DFT results

Formula  Method  Remark  Electron barrier [eV]  Hole barrier [eV]
NbSi$_{2}$ on 4H-SiC(0001)  r2SCAN with HSE06 band edges  this method failed its lab check  1.68  1.46
cubic AlAs(110) contacted by D0a TaNi$_{3}$(100)  r2SCAN+rVV10 with HSE06 band edges  this method failed a lab check: a barrier's change between two metals on one substrate  0.80  1.18